Computed values

Q: What does r²SCAN give for orthorhombic BaPt₂B [Ima2, orthorhombic]?
A: The electronic density of states at the Fermi level N(E_F) is 0.45 per eV per atom.